Simulation summary

1. Mg3P4Sb2 (P-43m), neutral vacancy on the antimony sublattice (VSb) (site 2 of 2), periodic cell with 36 atoms: r²SCAN mean outward NN displacement Δr around the defect 0.232 angstrom, largest displacement of a host atom 0.232 angstrom
2. TiO2(B) (C2/m), (100) surface, 11.7 Å film: GGA-PBE VBM depth below vacuum 7.51 eV [measured: TiO2 (anatase, I41/amd): ionisation energy 7.3 eV (valence band maximum relative to vacuum)]